| crystal | symmetry | functional | remark | highest Γ-point phonon frequency [1/cm] |
|---|---|---|---|---|
| Ag2FeGaO4 | P-3m1, trigonal | r²SCAN+U | without LO-TO splitting | 686 |
| yttrium titanium tantalate (YTiTaO6) | P2_1/c, monoclinic | DFT (r2SCAN) | without LO-TO splitting | 861 |
| Ag3SnP7 | P2_1/m, monoclinic | DFT (r2SCAN) | without LO-TO splitting | 467 |
| Cs2AsOF5 | I4mm, tetragonal | DFT (r2SCAN) | without LO-TO splitting | 870 |
| PbZnP2O7 | P21/c | DFT (r2SCAN) | without LO-TO splitting | 1152 |
| orthorhombic potassium thiocyanate | - | DFT (r2SCAN) | without LO-TO splitting | 2084 |
| Ba2ZnV2O8 | P2_1/c, monoclinic | DFT (r2SCAN) | without LO-TO splitting | 927 |
| SnSiSe4 | P-42c | r²SCAN+rVV10 | without LO-TO splitting | 465 |
| Gd3CdAlS7 | P6_3, hexagonal | DFT (r2SCAN) | without LO-TO splitting | 461 |
| beta-LiErO2 | - | DFT (r2SCAN) | without LO-TO splitting | 657 |
| RbAgTe | P63/mmc | r²SCAN+rVV10 | without LO-TO splitting | 137 |
| Co10Ge3O16 | R-3m, rhombohedral | r²SCAN+U | without LO-TO splitting | 739 |
| Cs3Fe2S4 | Pnma, orthorhombic | r²SCAN+rVV10 | without LO-TO splitting | 363 |
| CrRhAs | P-62m | DFT (r2SCAN) | without LO-TO splitting | 267 |
| 3R-CuRhO2 | - | DFT (r2SCAN) | without LO-TO splitting | 695 |
| CuHg2BS4 | I-4, tetragonal | DFT (r2SCAN) | without LO-TO splitting | 600 |
| ZrTi2Ga4 | I4/mmm, tetragonal | DFT (r2SCAN) | without LO-TO splitting | 329 |
| Mg2ScTaO6 | R3, rhombohedral | DFT (r2SCAN) | without LO-TO splitting | 790 |
| YCoF5 | C2/c, monoclinic | r²SCAN+U | without LO-TO splitting | 550 |
| half-Heusler lithium zinc nitride | - | DFT (r2SCAN) | without LO-TO splitting | 482 |
| Sr2HfO4 | I4_1/acd, tetragonal | DFT (r2SCAN) | has imaginary modes; without LO-TO splitting | 831 |
| Sr2(CN2)F2 | P-3m1, trigonal | DFT (r2SCAN) | without LO-TO splitting | 2120 |
| half-Heusler ZrPdPb | - | DFT (r2SCAN) | without LO-TO splitting | 184 |
| BiCu(PO4)2 | P2_1/m, monoclinic | DFT (r2SCAN) | has imaginary modes; without LO-TO splitting | 1087 |
| antifluorite beryllium carbide | - | DFT (r2SCAN) | without LO-TO splitting | 710 |
| HfMn2 | P63/mmc | DFT (r2SCAN) | without LO-TO splitting | 328 |
| NdCuO2 | R-3m | DFT (r2SCAN) | without LO-TO splitting | 667 |
| ordered Hg0.5Cd0.5S | R3m, rhombohedral | r²SCAN+rVV10 | without LO-TO splitting | 296 |
| BaGaWO5 | C2/c, monoclinic | r²SCAN+U | has imaginary modes; without LO-TO splitting | 825 |
| La2Cr3O12 | Fddd, orthorhombic | DFT (r2SCAN) | without LO-TO splitting | 1009 |
| SrGd2O4 | Fd-3m, cubic | DFT (r2SCAN) | without LO-TO splitting | 544 |
| Cu2Ga2Te3S | C2, monoclinic | r²SCAN+rVV10 | without LO-TO splitting | 309 |